DFT results

bare α-Al2O3(0001), surface O atom (bonded to 2 Al, and to C of the adsorbate; 0.3 Å above the adsorbate-free surface's top heavy atom) beside intact adsorbed hexafluoroacetylacetone (enol), coverage 0.73 per nm²; r²SCAN+rVV10 (remark: at best metastable, as a reacted form is lower; a bond of the surface opens); smallest bond length d(O–Al) 1.86 Å; largest bond length d(O–Al) 1.97 Å; r(O_surf–C_ads) 1.46 Å